- In3GaAs2Sb2 in Pmm2, orthorhombic: r²SCAN V/N 30.2 Å³/atom